DFT results

With optB88-vdW, we obtain for the (100) surface of Ga2Ta3 in P4/mbm (3.4 Å film) (remark: doubtful: it includes the strain energy of another functional's geometry) a surface energy of 2.60 J m⁻².

Calculations on the (10-10) surface plane of Ti2HfN3 in No. 164 (10.7 Å film) with PBE yield an electron work function of 4.07 eV.

Calculations on Sn2CdMgO6 in No. 146 with r2SCAN (remark: doubtful: it includes the strain energy of another functional's geometry) yield an enthalpy of formation of -2.00 eV per atom.

With PBEsol, we obtain for the (110) surface plane of SnPbTe2 in No. 123 (12.7 Å film) a surface energy of 0.22 J m⁻².

With r2SCAN, we obtain for the neutral point defect Vac(Sb) (next to 3 Ga and 1 In) in GaIn2SbAs2 in No. 156 (36-atom cell) a largest on-site spin moment of 0.071 μB.

Calculations on GaAlNd2O6 in No. 148 with MACE-MPA-0 (machine-learned potential) yield an atomic volume of 11.3 Å3/atom.

With PBE, we obtain for the (100) surface plane of Cu3Li in No. 139 (7.3 Å film) (remark: doubtful) a near-Fermi-level density of states (DOS, window half-width ≈ 0.2 eV) of 0.338 states/eV per atom.

Calculations on the (0001) surface plane of corundum-type In2O3 in No. 167 (4.9 Å film) with revPBE yield a theoretical Eg of 1.22 eV. Experimentally, bulk In2O3 (corundum (α), R-3c) has an optical gap of 3.7 eV.